monoclinic PdGeS4 (space group P2/m) was studied in rev-vdW-DF2, where its mean Ge-site bond distance (CN = 6) equals 2.425 Å.